r2SCAN predicts that Y$_{2}$Ge$_{3}$ (#71) has a computed band gap E$_{g}$ of 0.00 eV.

r2SCAN predicts that ordered Hf$_{0.25}$Zr$_{0.75}$O$_{2}$ (#1) has a theoretical density of 7.09 g/cm³, a ΔE vs. competing phases of 18 meV atom⁻¹ and an energy of cohesion of 7.59 eV/atom.

r²SCAN+rVV10 predicts that a (114) slab of SnIn$_{2}$ZnP$_{4}$ (#82) has a γ$_{surf}$ of 1.02 J m⁻².

HSE06 gives Mo$_{8}$Ga$_{7}$MnO$_{32}$ (#42) a formation energy of -1.86 eV/atom.

r2SCAN gives defect chalcopyrite In$_{2}$ZnTe$_{4}$ a volume of 34.3 Å³/atom.

r2SCAN predicts that Zn$_{5}$PtZr (#123) has a formation energy of -0.41 eV/atom.

the study of adsorption in HSE06+D4 (starting from r²SCAN+rVV10's structures) predicts that a (110) slab of cubic Mg$_{2}$Ge has a HSE06+D4 adsorption energy of oxygen of -0.41 eV, a HSE06+D4 adsorption energy of sulfur of -1.26 eV and a HSE06-D4 adsorption energy of O relative to that of S of 0.848 eV.

r²SCAN+rVV10 gives Hg7Cd24PdTe32 (Cmm2) a compression modulus of 43 GPa.

r2SCAN predicts that red bronze Mo$_{3}$KO$_{9}$ has a formation energy of -2.16 eV/atom.

HSE06 gives wadeite (ZrK$_{2}$Si$_{3}$O$_{9}$) a net magnetization of 0.00 μB/atom.

r2SCAN gives Ba4ZrO6 (I4/mmm) a theoretical density of 5.89 g/cm³, a ΔE vs. competing phases of 20 meV atom⁻¹ and an energy of cohesion of 5.94 eV/atom.

r2SCAN gives CuTaGe$_{2}$ (#129) a theoretical density of 10.74 g/cm³, a ΔE vs. competing phases of 24 meV atom⁻¹, an energy of cohesion of 5.04 eV/atom and a D(E$_{F}$) of 0.23 per eV per atom.

r2SCAN predicts that a (103) slab of InAgMg$_{2}$ (#123) (remark: perhaps lowered by a distortion) has a γ$_{surf}$ of 0.67 J m⁻².

r2SCAN predicts that ZnNa$_{2}$GeO$_{4}$ (#7) has a theoretical density of 3.89 g/cm³, a ΔE vs. competing phases of -20 meV atom⁻¹ and an energy of cohesion of 4.23 eV/atom.

r2SCAN gives Bi$_{3}$LuO$_{6}$ (#148) a theoretical density of 8.83 g/cm³, a ΔE vs. competing phases of 67 meV atom⁻¹ and an energy of cohesion of 4.68 eV/atom.

HSE06 predicts that Ag$_{2}$SiF$_{6}$ (#164) has a computed min. direct gap of 4.73 eV.